Simulation summary

ZrAu intermetallic in P4/nmm by r2SCAN => real part of the relative permittivity at 633 nm 10, ε2 at 633 nm 22
Ca2LaFe2GaO8 in Pm by HSE06 => calculated Eg^dir 3.56 eV
Bi2InO4F in C2/m by r²SCAN shifted to the HSE06 gap => E_onset (direct absorption, α = 1/μm) 3.77 eV, calculated absorption onset relative to the band gap 0.37 eV, E_onset (direct absorption, α = 10/μm) 4.41 eV, direct absorption coefficient at 589 nm 0.00 per μm, ideal solar cell efficiency for a 0.5 μm thick absorber with direct absorption only 0.8 %
ordered Mg1.5Hg1.5Pd in P-62m by r2SCAN => palladium 4d density of states at the Fermi energy per eV per palladium atom 0.10, mercury 5d density of states at the Fermi energy per eV per mercury atom 0.008
francium sodium arsenide (FrNa5As2) in Immm by HSE06 => calculated energy band gap 0.33 eV
Ba2LaZn2TaO8 in P4/mmm by r²SCAN shifted to the HSE06 gap => long-wavelength limit of the optical refractive index n∞ 2.08, high-frequency dielectric constant ε∞ 4.32, real part of the complex refractive index at 589 nm 2.13, birefringence Δn at long wavelengths 0.029, birefringence at 589 nm 0.028, E_onset (direct absorption, α = 1/μm) 4.08 eV
Ba2NpTaO6 in C2/m by r²SCAN shifted to the HSE06 gap => index of refraction at 589 nm for light polarized 46° from the c-axis 1.95, refractive index at 589 nm in a direction 11° from the a axis 2.57, refractive index along the b axis at 589 nm 2.78
GdYZn2As2O2 in P4mm by r2SCAN => oxygen 2p occupation number per atom 4.9, occupied O 2p band centre relative to the VBM -4.30 eV
nickel gallium germanide (Ni9Ga2Ge) in P4/mmm by r2SCAN => compression modulus 207 GPa
Pd4PtCu3 intermetallic in Immm by r2SCAN => ε2^inter(0.5 eV) 121, ε2^inter(0.75 eV) 91, ε2^inter(1 eV) 55, ε2^inter(1.25 eV) 36, ε2^inter(1.5 eV) 28, ε2^inter(2 eV) 18
lanthanum cobalt gallium carbide (La2Co2Ga2C) in C2/m by r2SCAN => maximum sphere-projected spin moment 0.86 μB
niobium germanide (Nb5Ge) in Cmmm by r2SCAN => 11 component of the elastic stiffness tensor in Voigt notation 237 GPa, 12 component of the elastic stiffness tensor in Voigt notation 147 GPa, 13 component of the elastic stiffness tensor in Voigt notation 144 GPa, 22 component of the elastic stiffness tensor in Voigt notation 251 GPa, 23 component of the elastic stiffness tensor in Voigt notation 143 GPa, 33 component of the elastic stiffness tensor in Voigt notation 239 GPa
Sc4AgGa12 intermetallic in Im-3m by r2SCAN => elastic shear modulus 39.9 GPa, Young's modulus (Y) 104 GPa, Poisson's ratio ν 0.30, density 6.32 g/cm3, B 86.0 GPa, elastic anisotropy (universal index) 0.00
FeRuPt6 in C2/m by r2SCAN => mean Bader effective charge QB of Fe 1.02 e, mean Bader effective charge QB of Ru 0.54 e, mean Bader effective charge QB of Pt -0.26 e
HfNi4Al3 in R-3m by r2SCAN => Drude plasma frequency 4.69 eV, Fermi-surface rms average of vF 4.53 ×10⁵ m/s, ρ0 × λ 10.8 ×10⁻¹⁶ Ω m², lowest Drude plasma frequency 4.52 eV, ħω_p (max) 4.77 eV, resistivity–mean free path product along the best axis 10.5 ×10⁻¹⁶ Ω m²
TlAgSbTe3 in P21/m by r²SCAN+rVV10 => DOS at EF with SOC 0.42 per eV per atom
LaNiRhSn2 intermetallic in P4/nmm by r2SCAN => density 8.41 g/cm3
Sr2Pd5In3 intermetallic in Ibam by r2SCAN => formation energy from the elements -0.63 eV per atom
YCu5Al7 intermetallic in Imm2 by r2SCAN => elastic shear modulus 82.7 GPa, Young's modulus (Y) 202 GPa, Poisson's ratio ν 0.22, density 5.21 g/cm3, B 119 GPa, elastic anisotropy (universal index) 0.04
palladium indium germanide (Pd8In2Ge) in Immm by r2SCAN => Vzz at the In nucleus -4.27 ×10²¹ V/m², quadrupole asymmetry parameter for indium 0.08, In quadrupolar coupling magnitude 79.7 MHz, position of the highest-frequency peak in the indium NQR spectrum 13.3 MHz, Vzz at the Ge nucleus 9.41 ×10²¹ V/m², quadrupole asymmetry parameter for germanium 0.49
yttrium rhodium silicide (Y2RhSi3) in Fmmm by r2SCAN => yttrium 4d occupation number per atom 2.0, barycentre of the filled part of the Y 4d band referenced to the Fermi energy -2.59 eV, rhodium 4d occupation number per atom 8.5, barycentre of the filled part of the Rh 4d band referenced to the Fermi energy -2.66 eV, silicon 3p occupation number per atom 3.0, barycentre of the filled part of the Si 3p band referenced to the Fermi energy -3.36 eV
barium yttrium indium sulfide (Ba3YInS6) in R-3c by r²SCAN+rVV10 => hole eff. mass (ab plane) 1.8 mₑ, hole mass parallel to the c-axis 1.7 mₑ
BaAg2In3 intermetallic in Cmcm by r2SCAN => barium 5p occupation number per atom 6.0, barycentre of the filled part of the Ba 5p band referenced to the Fermi energy -14.32 eV, silver 4d occupation number per atom 9.8, barycentre of the filled part of the Ag 4d band referenced to the Fermi energy -5.19 eV, indium 5s occupation number per atom 1.2, barycentre of the filled part of the In 5s band referenced to the Fermi energy -5.83 eV
AgAu7 intermetallic in Fm-3m by r2SCAN => unscreened plasma energy of the conduction electrons 8.48 eV, Q_LSP (−ε′/ε″) at 633 nm 7.8, opaque-surface solar absorptance α_sol 20 %, luminous transmittance T_lum for a 10 nm thin film 63 %, mean ε2 over 800–2500 nm (interband only, no Drude term) 3.2